With SevenNet-l3i5 (machine-learned potential), we obtain for Cu₄SnSb [P4mm] a shear modulus (Hill average) of 17.43 GPa, a Young's modulus (Hill average) of 49.31 GPa, an elastic constant C11 of 126.7 GPa, an elastic constant C12 of 68.00 GPa, an elastic constant C13 of 88.09 GPa and an elastic constant C33 of 130.7 GPa. Calculations on ordered Cd₀.₅Hg₀.₅Se₀.₇₅S₀.₂₅ [Pm] with SevenNet-0 (machine-learned potential) yield a shear modulus (Hill average) of 11.98 GPa, a Young's modulus (Hill average) of 32.99 GPa, a Poisson's ratio (Hill average) of 0.377, a longitudinal speed of sound in a polycrystal of 3.099 km/s, a transverse speed of sound in a polycrystal of 1.379 km/s and an elastic Debye temperature of 149.9 K. With SevenNet-l3i5 (machine-learned potential), we obtain for Ba₃La₃LuO₉ [R3] a shear modulus (Hill average) of 35.22 GPa, a Young's modulus (Hill average) of 93.40 GPa, an elastic constant C11 of 143.9 GPa, an elastic constant C12 of 71.52 GPa, an elastic constant C13 of 49.51 GPa and an elastic constant C33 of 175.9 GPa. With GFN1-xTB (tight binding), we obtain for ordered AlP₀.₅As₀.₅ [R-3m] a shear modulus (Hill average) of 22.62 GPa, a Young's modulus (Hill average) of 59.53 GPa, an elastic constant C11 of 78.39 GPa, an elastic constant C12 of 34.23 GPa, an elastic constant C13 of 34.04 GPa and an elastic constant C33 of 137.2 GPa. With DFT (PBEsol), we obtain for ordered LiTaSe₀.₅Te₁.₅ [P3m1] (at a pressure of 4 GPa) a shear modulus (Hill average) of 49.67 GPa, a Young's modulus (Hill average) of 123.6 GPa, an elastic constant C11 of 156.2 GPa, an elastic constant C12 of 42.40 GPa and an elastic constant C13 of 54.48 GPa. Calculations on MnIrCoGe [F-43m] with MACE-MPA-0 (machine-learned potential) yield a shear modulus (Hill average) of 47.40 GPa, a Young's modulus (Hill average) of 132.7 GPa, an elastic constant C11 of 241.2 GPa, an elastic constant C12 of 210.3 GPa, an elastic constant C44 of 95.87 GPa and a Poisson's ratio (Hill average) of 0.400. With SevenNet-0 (machine-learned potential), we obtain for Hf2Nb3WN6 [Amm2] a shear modulus (Hill average) of 85.04 GPa, a Young's modulus (Hill average) of 232.8 GPa, a Poisson's ratio (Hill average) of 0.369, a longitudinal speed of sound in a polycrystal of 6.021 km/s, a transverse speed of sound in a polycrystal of 2.743 km/s and an elastic Debye temperature of 413.1 K. With EAM (force field), we obtain for Fe2PtAgNi4 [P4/mmm] a shear modulus (Hill average) of 46.49 GPa, a Young's modulus (Hill average) of 124.8 GPa, an elastic constant C11 of 165.9 GPa, an elastic constant C12 of 123.8 GPa, an elastic constant C13 of 111.9 GPa and an elastic constant C33 of 160.2 GPa. With MACE-MPA-0 (machine-learned potential), we obtain for Ce₂HfN₂S₂ [I4/mmm] a shear modulus (Hill average) of 66.31 GPa, a Young's modulus (Hill average) of 162.8 GPa, an elastic constant C11 of 217.3 GPa, an elastic constant C12 of 65.37 GPa, an elastic constant C13 of 33.38 GPa and an elastic constant C33 of 201.1 GPa. Calculations on NiPtSi₄ [P2₁2₁2] (lattice fixed to that of NiPtGe₄) with MACE-MPA-0 (machine-learned potential) yield a shear modulus (Hill average) of 48.21 GPa, a Young's modulus (Hill average) of 120.8 GPa, a Poisson's ratio (Hill average) of 0.253, a longitudinal speed of sound in a polycrystal of 4.956 km/s, a transverse speed of sound in a polycrystal of 2.850 km/s and an elastic Debye temperature of 366.0 K. Calculations on Sr₂Co₃O₃S₂ [Pbam] with PET-OMat-S (machine-learned potential) (remark: not the ground state) yield a shear modulus (Hill average) of 42.75 GPa, a Young's modulus (Hill average) of 108.5 GPa, a Poisson's ratio (Hill average) of 0.270, a longitudinal speed of sound in a polycrystal of 5.140 km/s, a transverse speed of sound in a polycrystal of 2.887 km/s and an elastic Debye temperature of 387.6 K. With MACE-MPA-0 (machine-learned potential), we obtain for WRu₄ [I4/m] a shear modulus (Hill average) of 159.4 GPa, a Young's modulus (Hill average) of 411.8 GPa, an elastic constant C11 of 512.1 GPa, an elastic constant C12 of 231.6 GPa, an elastic constant C13 of 249.3 GPa and an elastic constant C33 of 475.2 GPa. Calculations on AgCuF₆ [R-3] with SevenNet-l3i5 (machine-learned potential) yield a shear modulus (Hill average) of 17.63 GPa, a Young's modulus (Hill average) of 42.86 GPa, an elastic constant C11 of 47.73 GPa, an elastic constant C12 of 2.65 GPa, an elastic constant C13 of 20.21 GPa and an elastic constant C33 of 50.20 GPa. With DFT (PBEsol), we obtain for MgCd2SSe2 [Imm2] a shear modulus (Hill average) of 15.91 GPa, a Young's modulus (Hill average) of 43.41 GPa, a Poisson's ratio (Hill average) of 0.364, a longitudinal speed of sound in a polycrystal of 4.007 km/s and a transverse speed of sound in a polycrystal of 1.852 km/s. With PET-MAD-S 1.6 (machine-learned potential), we obtain for TiV3Rh12 [Im-3m] a shear modulus (Hill average) of 135.9 GPa, a Young's modulus (Hill average) of 341.4 GPa, an elastic constant C11 of 359.5 GPa, an elastic constant C12 of 169.7 GPa, an elastic constant C44 of 172.9 GPa and a Poisson's ratio (Hill average) of 0.256. Calculations on Sr₄MgSe₅ [I4/mmm] with MACE-MPA-0 (machine-learned potential) yield a shear modulus (Hill average) of 29.07 GPa, a Young's modulus (Hill average) of 71.86 GPa, an elastic constant C11 of 82.15 GPa, an elastic constant C12 of 32.66 GPa, an elastic constant C13 of 20.21 GPa and an elastic constant C33 of 98.06 GPa. With PET-OMat-S (machine-learned potential), we obtain for Lu2Co3NiSi4 [I212121] a shear modulus (Hill average) of 83.55 GPa, a Young's modulus (Hill average) of 210.6 GPa, a highest zone-centre vibration of the computed cell of 436.1 cm⁻¹, an energy relative to the C222 order of 1.066 meV/atom, a Poisson's ratio (Hill average) of 0.260 and a longitudinal speed of sound in a polycrystal of 5.637 km/s. With PET-OMat-S (machine-learned potential), we obtain for NbRu₅Si₄ [P4/mmm] a shear modulus (Hill average) of 87.12 GPa, a Young's modulus (Hill average) of 232.8 GPa, an elastic constant C11 of 433.6 GPa, an elastic constant C12 of 120.2 GPa, an elastic constant C13 of 167.7 GPa and an elastic constant C33 of 351.6 GPa. With SevenNet-0 (machine-learned potential), we obtain for GaAlBAs₃ [Cm] a shear modulus (Hill average) of 30.57 GPa, a Young's modulus (Hill average) of 80.63 GPa, a Poisson's ratio (Hill average) of 0.319, a Vickers hardness (empirical estimate) of 4.615 GPa, a longitudinal speed of sound in a polycrystal of 4.993 km/s and a transverse speed of sound in a polycrystal of 2.575 km/s. Calculations on TiTaRu₂Al₄ [P4mm] with PET-OMat-S (machine-learned potential) yield a shear modulus (Hill average) of 56.37 GPa, a Young's modulus (Hill average) of 146.1 GPa, an elastic constant C11 of 178.0 GPa, an elastic constant C12 of 84.89 GPa, an elastic constant C13 of 92.75 GPa and an elastic constant C33 of 174.7 GPa. With rev-vdW-DF2, we obtain for Sn₃SeTe₂ [P-3m1] (lattice fixed to that of Ge₃SeTe₂) (remark: doubtful: differences from other cells or methods may come from unequal k-meshes, smearings or other settings) a shear modulus (Hill average) of 31.26 GPa, a Young's modulus (Hill average) of 83.63 GPa, an elastic constant C11 of 127.7 GPa, an elastic constant C12 of 42.62 GPa, an elastic constant C13 of 83.72 GPa and an elastic constant C33 of 104.7 GPa. Calculations on NbC [P63/mmc] with PET-MAD-S 1.6 (machine-learned potential) yield a shear modulus (Hill average) of 144.2 GPa, a Young's modulus (Hill average) of 364.8 GPa, an energy relative to the rocksalt structure of -9.74 meV/atom, a Poisson's ratio (Hill average) of 0.265, a longitudinal speed of sound in a polycrystal of 7.651 km/s and a transverse speed of sound in a polycrystal of 4.329 km/s. Measurements on NbC (Fm-3m) find a shear modulus of 167 GPa (average shear modulus), a Young's modulus of 580 GPa and a Poisson's ratio of 0.22 (298 K). With PET-MAD-S 1.6 (machine-learned potential), we obtain for ZnScAlSe₂Te₂ [C2] a shear modulus (Hill average) of 14.61 GPa, a Young's modulus (Hill average) of 37.98 GPa, a Poisson's ratio (Hill average) of 0.300, a longitudinal speed of sound in a polycrystal of 3.402 km/s, a transverse speed of sound in a polycrystal of 1.820 km/s and an elastic Debye temperature of 195.7 K. With PET-MAD-S 1.6 (machine-learned potential), we obtain for LiAuSe [Cmcm] a shear modulus (Hill average) of 7.66 GPa, a Young's modulus (Hill average) of 20.83 GPa, a Poisson's ratio (Hill average) of 0.359, a longitudinal speed of sound in a polycrystal of 2.348 km/s, a transverse speed of sound in a polycrystal of 1.101 km/s and an elastic Debye temperature of 126.6 K. With SevenNet-0 (machine-learned potential), we obtain for Hf2CBi [P63/mmc] a shear modulus (Hill average) of 47.37 GPa, a Young's modulus (Hill average) of 125.5 GPa, an elastic constant C11 of 205.9 GPa, an elastic constant C12 of 88.67 GPa, an elastic constant C13 of 78.81 GPa and an elastic constant C33 of 172.3 GPa. With SevenNet-l3i5 (machine-learned potential), we obtain for SrReF₆ [R-3] a shear modulus (Hill average) of 8.43 GPa, a Young's modulus (Hill average) of 21.12 GPa, an elastic constant C11 of 25.67 GPa, an elastic constant C12 of 1.87 GPa, an elastic constant C13 of 12.02 GPa and an elastic constant C33 of 29.64 GPa. Calculations on ordered In₀.₇₅Al₀.₂₅P₀.₅Sb₀.₅ [Amm2] with PET-MAD-S 1.6 (machine-learned potential) yield a shear modulus (Hill average) of 26.27 GPa, a Young's modulus (Hill average) of 67.93 GPa, a highest zone-centre vibration of the computed cell of 347.4 cm⁻¹, an energy relative to the Fmm2 order of 4.695 meV/atom, a Poisson's ratio (Hill average) of 0.293 and a Vickers hardness (empirical estimate) of 3.967 GPa. Calculations on HfTiPd2Ge4 [P4mm] (on the lattice of HfTiNi2Ge4) with MACE-MPA-0 (machine-learned potential) yield a shear modulus (Hill average) of 73.40 GPa, a Young's modulus (Hill average) of 194.9 GPa, an elastic constant C11 of 255.1 GPa, an elastic constant C12 of 184.2 GPa, an elastic constant C13 of 143.0 GPa and an elastic constant C33 of 249.0 GPa. Calculations on MnOsSi₂ [P2₁] with PET-OMat-S (machine-learned potential) yield a shear modulus (Hill average) of 101.3 GPa, a Young's modulus (Hill average) of 257.3 GPa, a Poisson's ratio (Hill average) of 0.269, a longitudinal speed of sound in a polycrystal of 5.701 km/s, a transverse speed of sound in a polycrystal of 3.204 km/s and an elastic Debye temperature of 455.3 K. Calculations on CoNi₂Al₃ [P4/mmm] with SevenNet-0 (machine-learned potential) yield a shear modulus (Hill average) of 51.31 GPa, a Young's modulus (Hill average) of 140.0 GPa, an elastic constant C11 of 204.4 GPa, an elastic constant C12 of 155.2 GPa, an elastic constant C13 of 154.6 GPa and an elastic constant C33 of 212.4 GPa. With PET-MAD-S 1.6 (machine-learned potential), we obtain for ordered CdSe₀.₈Te₀.₂ [R3m] a shear modulus (Hill average) of 15.04 GPa, a Young's modulus (Hill average) of 40.59 GPa, an elastic constant C11 of 68.88 GPa, an elastic constant C12 of 34.03 GPa, an elastic constant C13 of 31.05 GPa and an elastic constant C33 of 73.55 GPa. Calculations on Lu3Fe2Co6Ni [R-3m] with PET-OMat-S (machine-learned potential) yield a shear modulus (Hill average) of 44.92 GPa, a Young's modulus (Hill average) of 119.9 GPa, an elastic constant C11 of 182.6 GPa, an elastic constant C12 of 97.07 GPa, an elastic constant C13 of 81.13 GPa and an elastic constant C33 of 207.1 GPa.